First-principles data

At the AK13 level, Ti3Pt2NiSi3 (No. 156) (uniaxially strained by +1% along [11-20]) shows a harmonic mean of the directional hole effective masses of 0.992 m0.
At the r²SCAN level, YScSe2O6F2 (No. 6) ((010)-plane biaxial strain: +0.8%) (remark: doubtful) shows a harmonic mean of the directional hole effective masses of 2.140 m0.
According to SCAN, Pb5Se2I6 (No. 12) (remark: doubtful) has a harmonic mean of the directional hole effective masses of 1.577 m0.
According to r²SCAN, ScGaAl2O6 (No. 164) has a harmonic mean of the directional hole effective masses of 0.914 m0.
According to r2SCAN+D3(BJ), C10H9N3 (No. 2) has a harmonic mean of the directional hole effective masses of 4.322 m0.
At the LDA level, ScCa2TaO6 (P4/mmm) (remark: doubtful) shows a harmonic mean of the directional hole effective masses of 1.341 m0.
At the TASK level, CrO (No. 131) ((001)-plane biaxial strain: -2.4%) shows a harmonic mean of the directional hole effective masses of 2.624 m0 and a maximum local spin moment of 3.527 μB.
At the HSE level, Ba2OsN2 (No. 139) (remark: doubtful) shows a harmonic mean of the directional hole effective masses of 0.896 m0.
At the GLLB-SC level, NaCdI3 (No. 148) ((0001)-plane biaxial strain: +2%) shows a harmonic mean of the directional hole effective masses of 1.634 m0.
At the r2SCAN+rVV10 level, TeAsBr (P3m1) shows a harmonic mean of the directional hole effective masses of 0.683 m0 and an energy per atom referenced to the C2/m structure of -21.39 meV per atom.
According to SOGGA11, C10H12P2O4 (No. 2) (remark: doubtful) has a harmonic mean of the directional hole effective masses of 2.788 m0.
At the GGA-PBEsol level, MgHgZnTe3 (No. 44) ([010]–[001] shear strain: +5.4%) shows a harmonic mean of the directional hole effective masses of 0.181 m0, a strain-induced change in total energy of 5.829 meV per atom and a stress in shear of 1.085 GPa.
According to vdW-DF3-opt1, spinel ZnGa2O4 (ε = +1.6% along [001], all other strain components zero) (remark: doubtful) has a harmonic mean of the directional hole effective masses of 1.649 m0.
At the GGA-PBEsol level, GaAl4N2As3 (No. 119) (remark: doubtful) shows a harmonic mean of the directional hole effective masses of 0.415 m0.
At the GGA-PBEsol level, Sr2TaNbN2O4 (P4cc) (at 5 GPa) shows a harmonic mean of the directional hole effective masses of 0.489 m0.
At the r2SCAN+rVV10 level, PbSiOSe2 (No. 19) shows a harmonic mean of the directional hole effective masses of 0.958 m0.
At the GGA-PBEsol level, MgCdHg2Se4 (P-1) (+2.4% biaxial strain in the (010) plane) shows a harmonic mean of the directional hole effective masses of 0.792 m0, a strain-induced change in total energy of 3.425 meV per atom and an average in-plane normal stress (+ tensile, − compressive) of 0.926 GPa.
According to GGA-PBEsol, BiNbO4 (I41/a) has a harmonic mean of the directional hole effective masses of 1.258 m0.
At the r2SCAN+D3(BJ) level, C14H10Br2 (No. 14) (under an applied pressure of 1 GPa) shows a harmonic mean of the directional hole effective masses of 4.841 m0.
According to r²SCAN, V2O5 (Pbam) (+1.5% shear strain between [010] and [001]) (remark: doubtful) has a harmonic mean of the directional hole effective masses of 2.315 m0.
At the PBEsol+U level, Mg2ZrTiO6 (No. 123) (remark: doubtful) shows a harmonic mean of the directional hole effective masses of 1.629 m0.
At the GGA-PBEsol level, Ba2WO5 (Pnma) shows a harmonic mean of the directional hole effective masses of 4.541 m0.
At the rVV10 level, C3H6N8 (P-1) (at 1.5 GPa) (remark: doubtful) shows a harmonic mean of the directional hole effective masses of 2.791 m0.
When ZnTe (phase not stated) at ambient pressure is measured, the hole mass is 0.6 m_e (weighted average). According to TASK, ZnTe (No. 181) (under an applied pressure of 6 GPa) has a harmonic mean of the directional hole effective masses of 0.339 m0.